DFT results

1. Pd6GeBi (R-3m), +3% biaxial strain in the (0001) plane: LDA (VWN) density of states within about 0.2 eV of the Fermi energy 0.600 states/eV per atom
2. ordered TiVSi$_{1.5}$Ge$_{0.5}$ (Pmm2, no. 25), [001] axis strained uniaxially by +3%: PBEsol density of states within about 0.2 eV of the Fermi energy 0.670 states/eV per atom, elastic strain energy 5.724 meV/atom, uniaxial stress (+ tensile, − compressive) 4.051 GPa
3. WTaS$_3$Se (P3m1, no. 156), same cell size and shape as WReS$_3$Se: PBE+D3(BJ) density of states within about 0.2 eV of the Fermi energy 0.405 states/eV per atom
4. Ag$_3$Hg$_3$Sn$_2$ (Pmm2, no. 25): PBE+SOC density of states within about 0.2 eV of the Fermi energy 0.385 states/eV per atom
5. WPtNi (Imm2, no. 44), +2.4% shear, axes [001] and [100]: PBEsol density of states within about 0.2 eV of the Fermi energy 0.580 states/eV per atom, avg. Fermi velocity v$_F$ 4.572 10⁵ m/s, elastic strain energy 2.012 meV/atom, shear stress 1.959 GPa
6. Ni4GeSi3 (R3), -3.6% biaxial strain in the (0001) plane, other dimensions held: PBEsol density of states within about 0.2 eV of the Fermi energy 0.345 states/eV per atom
7. Y$_2$CrN$_2$O$_2$ (P-6m2, no. 187), 3 GPa: PBEsol density of states within about 0.2 eV of the Fermi energy 0.127 states/eV per atom, spin polarisation near the Fermi level 11.14 %, largest on-site spin moment 1.585 Bohr magnetons
8. Ni$_2$NH (P-4m2, no. 115): PBE (remark: doubtful) density of states within about 0.2 eV of the Fermi energy 0.215 states/eV per atom
9. AgCuIn$_4$ (I422, no. 97), under biaxial strain of -2% in the (110) plane: PBEsol density of states within about 0.2 eV of the Fermi energy 0.361 states/eV per atom, direction-averaged in-plane stress σ$_{ip}$ (positive for tension) -2.278 GPa
10. GeSiCSn (Pmm2, no. 25): PBEsol density of states within about 0.2 eV of the Fermi energy 0.306 states/eV per atom, avg. Fermi velocity v$_F$ 7.916 10⁵ m/s
11. AuCuFe$_2$Bi$_2$ (P-4m2, no. 115): LDA density of states within about 0.2 eV of the Fermi energy 1.052 states/eV per atom, spin polarisation near the Fermi level -59.76 %, largest on-site spin moment 2.426 Bohr magnetons
12. Sc$_4$ZnPb (P-6m2, no. 187): LDA density of states within about 0.2 eV of the Fermi energy 1.409 states/eV per atom